Q: What does LAK on r2SCAN geometries give for an In atom (bonded to 5 O; to 6 O without the defect; 2.51 Å from the defect) at an O vacancy (charge +2; the missing O was bonded to 4 In; nearest metals In at 2.2 Å, In at 2.5 Å, In at 2.5 Å, In at 2.6 Å and In at 3.1 Å) in a-In–Ga–Zn–O with cation ratio In:Ga:Zn = 4:1:1 (remark: such values missed their lab check, which had only other elements; a learned potential made the glass)?
A: The ¹¹⁵In NQCC (C_Q) is 194 MHz.